Calculated properties

| crystal | symmetry | functional | result |
|---|---|---|---|
| MoPt3 | I4/mmm | r2SCAN | product of resistivity and electron mean free path along the least favourable axis 15.3 ×10⁻¹⁶ Ω m²; spin polarization of the current 15 % |
| tetragonal Mg2Co5GaB2 (magnesium cobalt gallium boride) | P4/mbm | r2SCAN | product of resistivity and electron mean free path along the least favourable axis 23.0 ×10⁻¹⁶ Ω m² |
| tetragonal ZrNi4Si2 (zirconium nickel silicide) | P42/mnm | r2SCAN | product of resistivity and electron mean free path along the least favourable axis 16.0 ×10⁻¹⁶ Ω m² |
| monoclinic La-Co-Cu compound La3Co2Cu4 | C2/m | r2SCAN | product of resistivity and electron mean free path along the least favourable axis 41.0 ×10⁻¹⁶ Ω m² |
| monoclinic La6P5 (lanthanum phosphide) | C2/m | r2SCAN+rVV10 | product of resistivity and electron mean free path along the least favourable axis 37.3 ×10⁻¹⁶ Ω m²; spin polarization of the current 3 % |
| tetragonal Mg-In-Ga compound Mg12InGa3 | P4/mmm | r2SCAN | product of resistivity and electron mean free path along the least favourable axis 11.0 ×10⁻¹⁶ Ω m² |
| tetragonal HfNiCuSi2 (hafnium nickel copper silicide) | I-4m2 | r2SCAN | product of resistivity and electron mean free path along the least favourable axis 16.9 ×10⁻¹⁶ Ω m² |
| orthorhombic Y-Ru-Zn compound Y3Ru2Zn3 | Cmcm | r2SCAN | product of resistivity and electron mean free path along the least favourable axis 27.0 ×10⁻¹⁶ Ω m² |
| tetragonal Y2TiNbSi2 (yttrium titanium niobium silicide) | P-4m2 | r2SCAN | product of resistivity and electron mean free path along the least favourable axis 844 ×10⁻¹⁶ Ω m² |
| tetragonal Y2IrAuC (yttrium iridium gold carbide) | P4/mmm | r2SCAN | product of resistivity and electron mean free path along the least favourable axis 20.0 ×10⁻¹⁶ Ω m² |
| monoclinic Ca2HfTaN4 (calcium hafnium tantalum nitride) | P2/m | r2SCAN | product of resistivity and electron mean free path along the least favourable axis 20.1 ×10⁻¹⁶ Ω m² |
| monoclinic Rh4 Sb3 Si1 | Pm | r2SCAN | product of resistivity and electron mean free path along the least favourable axis 31.7 ×10⁻¹⁶ Ω m² |